Simulation summary

(101)-oriented alpha-cristobalite SiO2 with 4.9 Q3 Si-OH surface sites per nm², band of the Si-O stretch of OH bonded to Hf and Si (one mode per cell) at the reacting site before the step O-HfI3* + H → O-HfI2* + HI (earlier: HfI4 binds at O-H and loses I as HI), A_cell = 1.6 nm² by DFT (PBEsol) (remark: not checked against measurements; less sure, as it couples to atoms that were held) -> absolute IR intensity A per cell (E-field perpendicular to the surface) 40 km/mol